Computed values

crystal & case & method & remark & result \\
\hline
glassy In2O3 & In atom (bonded to 6 O at 2.10 to 2.40 Å), defect-free, melt-quenched sample 3 & LAK on r2SCAN geometries & such values missed their lab check, which had only other elements; a learned potential made the glass & quadrupole coupling C_Q of ¹¹⁵In -213 MHz \\
m-Hf0.5Zr0.5O2 (011) slab in vacuum (P21/c, 8 cation layers) & alternately stacked Hf and Zr planes, NH replacing O at a coverage of 1 per 38 Å² cell on each face & HSE06 on r2SCAN+rVV10 geometries & not checked against measurements; sensitive to the arrangement of H & magnitude of the difference between its faces' vacuum levels 0.06 eV; change in ionisation energy from the bare film (from the bulk band edge, mean of both faces) 0.03 eV \\